interstitial C at the coincidence interface of Si-terminated CoSi2(111) with bcc Ta(110), one solute atom per 1.22 nm², matched at 5:8 surface cells, rotated by 24.7°, Ta strained by 0.5% and -1.5%
functional: r2SCAN
remark: not checked against measurements; an idealized interface, with no sites tried inside the Ta; it's nearly two separate defects in one place; on the faces it's nearly two separate defects; the conductor would break within itself first
free-surface segregation energy from its most stable form, which pushes one Co off its site into an interstice, in bulk CoSi2 (negative if bound) (solute on the CoSi2 fracture surface): -1.30 eV